Calculated properties

| compound | symmetry | case | method | remark | result |
|---|---|---|---|---|---|
| entrance-channel complex of the gas-phase RuH2(PF3)3 + CH3CH2I → RuH2(C2H5)I(PF3)3 oxidative addition | - | singlet spin state | ωB97X-D3(BJ) | - | S − S(separated reactants) at 298 K and 1 bar -182.9 J/(mol K); Hirshfeld fragment charge (first reactant) -0.22 e |
| amorphous In-Ga-Zn oxide (In:Ga:Zn = 2:3:1) | - | O atom (bonded to 2 In and 2 Ga; 3.55 Å from the defect) at an O vacancy (charge +2; the missing O was bonded to 1 In, 2 Ga and 1 Zn; nearest metals In at 2.0 Å, Ga at 2.0 Å, Zn at 2.2 Å, Ga at 2.4 Å and Ga at 3.4 Å) | HSE06 on r2SCAN geometries | such values missed their lab check; a learned potential made the glass; includes a lasting rearrangement of the glass | electric quadrupole coupling constant C_Q of the O-17 nucleus 2.15 MHz |
| Si vacancy with added 2 H near the interface of pseudomorphic Si0.75Ge0.25 on Si(001) | - | z = 3.4 Å into Si0.75Ge0.25, with z = 0 at interface 1 | HSE06 | one site in one model; a nearby site is lower; a lower state of another sort isn't counted; not checked against measurements | binding energy (positive if bound) relative to 2 separate atoms of interstitial H 8.3 Å into the Si0.75Ge0.25 (Fermi level at the VBM of Si0.75Ge0.25) 3.66 eV |
| wurtzite AlN | P63mc | Ir on Al's site, net spin 2 μB at charge 0 and 3 μB at charge -1 | HISS + one-dimensional multiphonon theory with HSE06 coupling | depends on where the coupling is taken; such values missed their lab check badly, and real capture can be far faster | σn (direct multiphonon, 300 K, q = 0) 8.8e-22 cm² |
| Ge-I | - | substitutional mercury (HgGe), most stable geometry for each charge state | r2SCAN | - | algebraically smallest eigenvalue of Pij, the elastic dipole tensor, in the -1 charge state with EF at the valence-band edge (positive if the crystal expands) -0.3 eV; intermediate principal component of the defect elastic dipole in charge state -1, Fermi energy at the valence-band maximum, positive for a defect that expands the host 7.2 eV; largest principal value of the elastic dipole tensor in charge state -1 with the Fermi level at the VBM (positive for lattice expansion) 7.2 eV |
| Sn diffusion along the Σ11 [1-10] symmetric tilt boundary with a (113) boundary plane in fcc Rh | - | - | RPBE | the same calculation in r2SCAN missed its lab check | relative stability of substitutional Sn (energy above the lowest-energy Sn state there) 0.00 eV; energy of substitutional Sn paired with an Rh-site vacancy, relative to the lowest-energy Sn state there 0.91 eV |
| amorphous indium-gallium oxide (1:2 In:Ga) | - | O atom (bonded to 2 In and 1 Ga; 2.39 Å from the defect) at interstitial H (charge -1; as H on metal; nearest metals Ga at 1.8 Å, In at 2.0 Å, In at 2.7 Å, Ga at 3.2 Å and In at 3.4 Å) | r2SCAN | not checked against measurements; a learned potential made the glass; usually not the lowest form at this charge; without the cell's charged background, about 0.2 eV higher per unit of positive charge; with the core hole its sign may differ | initial-state chemical shift of the O 1s binding energy from its mean in the defect-free film -0.02 eV; initial-state contribution to the O 1s binding energy shift, referenced to the same atom with no defect present -0.37 eV |
| a bilayer of α-In2Se3-type Al2Se3 (fourfold side down) on α-In2Se3-type Al2Se3 (fourfold side up) sliding from AcBbA BcCaB to AcBbA CaAbC stacking | - | sites lettered from the bottom, anions in capitals | r2SCAN+rVV10 | not checked against measurements | lattice constant (fixed at the monolayer value) 3.748 angstrom; absolute value of the vacuum potential step across an isolated α-In2Se3-type Al2Se3 layer held at this lattice 1.949 V; change in the electrostatic potential step (top vacuum minus bottom vacuum) -15.4 mV; reversible 2D polarisation P⊥ (half the absolute change in perpendicular dipole moment per unit area) 0.068 pC/m; interlayer BE 14.84 meV/Å²; maximum lateral force per unit area during interlayer sliding 265 MPa |
| reaction MoO2(acac)2(g) + H2(g) → Mo(s) + 6 CO(g) + 4 CH4(g) | - | acac: acetylacetonate | ωB97M-V with measured sublimation enthalpies | this method missed its lab check | reaction enthalpy at 298 K 2.23 eV |
| the gas-phase reaction Hf(CH3O)(MeCp)2(CH3) + cyclo[OSiH2OSiH2] → Hf(OSiH2OSiH2(cyclo[C(CH3)CHCHCHCH]))(CH3O)(MeCp)(CH3) | - | second reactant: a molecular model of a siloxane ring of two Si; surface modeled: silica | PW6B95-D3(BJ)//ωB97X-D3(BJ) | not checked against measurements | activation enthalpy at 298 K relative to the separated reactants on the singlet surface 66.6 kJ/mol |
| gas-phase ligand-exchange reaction SiH(OCH3)3 + AlH3 → SiH2(OCH3)2 + AlH2(CH3O) | - | - | PW6B95-D3(BJ)//ωB97X-D3(BJ) | not checked against measurements; the saddle lies below the separated products | activation enthalpy at 298 K relative to the separated reactants on the singlet surface -48.2 kJ/mol |
| glassy TiSi2O6 | - | reaction Si-O + H2O → Si-OH + H-O of one molecule with one Si-O bond, minimum encountered when sampling such bonds | rev-vdW-DF2 on r2SCAN+rVV10 geometries | the same calculation in r2SCAN+rVV10 missed its lab check on reaction energies; a learned potential made the glass; the search is unsure in glasses with a metal | E(product) − E(empty glass) − E(free molecule) -0.91 eV |
| bromine loss from adsorbed SiBr2Cl (SiBr2Cl* → SiBrCl* + Br*) on the Si/Ti-terminated C54-TiSi2(131) slab with bulk axes a < b < c | - | - | r2SCAN+rVV10//rev-vdW-DF2 | the same calculation in rev-vdW-DF2 missed its lab check; the saddle is mainly another motion than the bond's breaking; further bonds break past the saddle | ETS − EIS, with the adsorbed reactant as initial state 0.45 eV |
| clean GaN(10-10) surface | - | F atom (bonded to W; F-W 1.84 Å; one of 2 alike) of intact adsorbed WF6, surface coverage 1.01 nm⁻² | r2SCAN on r2SCAN+rVV10 geometries | partly dissociated, with a bond stretched by over 18%; less sure, as electrons probably drifted into a level that the hole pulls down | Bader charge of F with the core hole (hole charge included) 0.05 e; change in adsorbate Bader electron population from the ground state to the core-hole state (overestimates electron transfer) 0.36 |
| GaP (F-43m) with Si on 6.25% of the P sites (1.5×10²¹ cm⁻³) | - | periodic array of neutral dopants, at the undoped r2SCAN lattice, no spin-orbit coupling | LAK on r2SCAN geometries | not checked against measurements | spectral weight retained by the unfolded band at EF 67 %; contribution of silicon orbitals to the band on the Fermi surface (FS) 11 %; fraction of the band on the replaced host atom prior to doping, at the Fermi surface 4.5 % |
| orthorhombic Hf0.5Zr0.5O2(100) film on an amorphous SiO2 substrate | - | Si atom (bonded to 3 O at 1.62 to 2.17 Å and 1 H at 1.64 Å; bonded to the added H; 0.2 Å into the amorphous SiO2 from the interface) at an O vacancy with added 2 H (charge -2; 0.1 Å into the amorphous SiO2 from the interface) in a stack | PBEsol ΔSCF on HSE06 geometries | atoms' shifts narrowly missed their lab check; one small model of the interface; the alloy is an ordered stand-in; the frozen core made Si's shifts 12% too large in test molecules | Si 2p CLS vs. the same atom with the defect absent -2.22 eV; initial-state term of ΔEB(Si 2p) relative to the same atom in the defect-free model -1.49 eV; Si 2p ΔBE, final-state part (with defect minus without, same atom) -0.73 eV |
| tetragonal rutile SnO2 | - | osmium-on-tin substitution (OsSn), most stable geometry for each charge state | HSE06 | the supercell may bias an open shell's anisotropy; not checked against measurements | change in defect formation energy at -1.5% volumetric strain under hydrostatic deformation, charge state 0 -70 meV; change in defect formation energy at +1.5% volumetric strain under hydrostatic deformation, charge state 0 69 meV; ΔE_form (-2% biaxial strain, (001) plane, q = 0) -174 meV; ΔE_form (+2% biaxial strain, (001) plane, q = 0) 171 meV; change in defect formation energy at -1% strain under uniaxial stress along [100], charge state 0 -18 meV; change in defect formation energy at +1% strain under uniaxial stress along [100], charge state 0 18 meV |
| reaction Ir(MeCp)(cod)* → Ir(MeCp)* + cod* on Ir(111) precovered with 3.7 NH per nm² | - | 1.61 nm² cell, cod: 1,5-cyclooctadiene | optB88-vdW//rev-vdW-DF2 | the same calculation in rev-vdW-DF2 missed its lab check on clean surfaces' barriers; the layer has a lower arrangement that the search missed; the layer rearranges into a higher form than its reference, and a lower one may exist; the search may have missed a lower arrangement of the layer; the path may rise further; only an estimate, as no saddle converged | ETS − EIS, with the adsorbed reactant as initial state 2.53 eV; transition-state energy relative to the gas-phase reactant 1.26 eV |
| pristine Cu(111) | - | surface Cu atom (bonded to 9 Cu, and to B of the adsorbate; level with the adsorbate-free surface's top heavy atom; one of 3 alike) beside reacted BI3 (split into BI (on Cu) and 2 × I (on Cu)), surface coverage 1.14 nm⁻² | r2SCAN+rVV10 | other products may be lower | d_min(Cu–Cu) 2.49 angstrom; maximum Cu–Cu bond length 2.55 angstrom; interatomic distance of the Cu-B bond (substrate to adsorbate) 2.00 angstrom |
| MoP | P-6m2 | Ni migration by the vacancy mechanism, on Mo's site, paired with a vacancy of Mo | optB86b-vdW on r2SCAN geometries | not checked against measurements; activation energies built on it missed their lab check | Em in the (001) plane 3.68 eV; Em (3D), upper bound 5.16 eV; highest saddle-point energy for solute jumps, relative to the most stable solute–vacancy pair 0.57 eV |
| gaseous SnH3Et | - | name: ethyltrihydridotin | binary-encounter-Bethe (BEB) theory on G0W0 levels//ωB97X-D3(BJ) | not checked against measurements | σ_ion (total, electron impact, 100 eV) 10.8 Å²; σ_ion (total, electron impact, 200 eV) 8.13 Å²; σ_ion (total, electron impact, 500 eV) 4.58 Å²; σ_ion (total, electron impact, 1000 eV) 2.73 Å² |
| HfSi(210) surface reaction SiCl2F2* → SiCl2F* + F* (Si-terminated slab, cell edges b < c < a) | - | - | r2SCAN+rVV10//rev-vdW-DF2 | the same calculation in rev-vdW-DF2 missed its lab check; DFT didn't follow the whole path | ETS − EIS, with the adsorbed reactant as initial state 0.33 eV; transition-state energy relative to the gas-phase reactant -0.28 eV |
| the reaction Ru(acac)2(CO)2* → Ru(CH3C(O)CHC(CH2)O)(acac)(CO)2* + H* on Ru(10-15) precovered with 4.1 CH3 per nm² | - | 1.69 nm² cell, acac: acetylacetonate | rev-vdW-DF2 | - | r(C···H) of the scissile bond in the transition structure 1.44 angstrom; magnitude of the TS imaginary frequency with the slab atoms held fixed 893 cm^-1; Bader charge on the adsorbate in the transition state (net) -1.51 e; ΔZPE‡ (forward) -0.17 eV |
| clean InN(0001) with a 2×2 In-adatom reconstruction | - | neutral Zn atom on In's site, surface supercell of 1.30 nm² | HSE06-D3(BJ)//r2SCAN+rVV10 | r2SCAN+rVV10 missed its lab check; includes a rearrangement of the surface; the polar slab has an unscreened field; the reference's carrier lies at the surface, so it depends on that one's depth | segregation energy E(adatom-bearing top-layer site) − E(atomic layer 5) -0.96 eV |